Computed values

formula & symmetry & theory & formation energy [eV per atom] \\
\hline
AlTiO3 & P-1 & r2SCAN & -3.19 \\
monoclinic AlV(P₂O₇)₂ & P2₁/c & r2SCAN+rVV10 & -2.54 \\
Zr13Pd10Cu3Sn13 & P1 & r2SCAN & -0.74 \\
hexagonal Zr₂BiN & P6₃/mmc & r2SCAN & -1.07 \\
cubic CdIr₂Se₄ & Fd3̄m & r2SCAN+rVV10 & -0.45 \\
MgHfF6 & R-3 & r2SCAN & -4.00 \\
cubic Li₃TaSe₄ & P4̄3m & r2SCAN+rVV10 & -1.13 \\
hexagonal AcP & P6₃/mmc & HSE06 & -1.49 \\
triclinic InGa₃O₆ & P1̄ & HSE06 & -1.87 \\
hexagonal Ge₂AsP & P6₃mc & HSE06 & -0.02 \\
triclinic PbCu₁₆Al₁₆Te₁₅S₁₆ & P1 & B3LYP & -0.78 \\
CuGe & P213 & r2SCAN & 0.31 \\